isolated neutral Mg–Sc atom pair, most stable electronic state found, E = 0 for the dissociated atoms / scalar-relativistic ωB97M-V (remark: not checked against measurements) / interaction energy ΔE_int at 1.6 Å: 8.801 eV / interaction energy ΔE_int at 1.8 Å: 5.119 eV / interaction energy ΔE_int at 2 Å: 3.047 eV / interaction energy ΔE_int at 2.2 Å: 1.832 eV / interaction energy ΔE_int at 2.4 Å: 1.168 eV / interaction energy ΔE_int at 2.6 Å: 0.859 eV
polar dissociation of an isolated H2O2 molecule to HO2⁺ and H⁻ by electron impact, parent molecule: hydrogen peroxide / r²SCAN-D4//ωB97X-D3(BJ) (remark: not checked against measurements) / thermochemical threshold at 0 K: 13.82 eV
gas-phase dissociative ionization e⁻ + SiMe(NEt2) → Si(NEt2)⁺ + CH3 + 2 e⁻ / PBE0-D3(BJ)//ωB97X-D3(BJ) (remark: not checked against measurements) / thermochemical threshold at 0 K: 9.10 eV
MgO (magnesium oxide), interstitial H (H_i), minimum-energy configuration at every charge state / DD-r²SCAN (remark: not checked against measurements) / lowest principal value of the force dipole tensor at defect charge q = +1, Fermi level at the top of the valence band (positive when it dilates the crystal): 1.4 eV / P_2 (principal elastic dipole components ordered P_1 ≤ P_2 ≤ P_3, positive = expansive), q = +1, E_F = E_VBM: 6.8 eV / largest principal value of the elastic dipole tensor in charge state +1 with the Fermi level at the VBM (positive for lattice expansion): 6.8 eV